Calculated properties

| Crystal | Space group | System | Method | Work function φ [eV] |
|---|---|---|---|---|
| YNiZnSi₂ | I-4m2, no. 119 | (100) slab, 5.9 Å thick film | DFT-r2SCAN | 4.37 |